Simulation summary

Within DFT (PBEsol), the band of the Si-O stretch of OH bonded to Si (mixed with the motion of the slab's own bonds; 3 modes per cell) at the reacting site after the step Mo(CO)6 → Mo(CO)5* + CO on hydroxylated α-cristobalite SiO2(101) (single silanols, 4.9 OH/nm²) (computational cell 1.6 nm² in area) (remark: the product may have lower forms) is found to have a mean internuclear distance r of the bonds taking part in the stretch of 1.631 Å.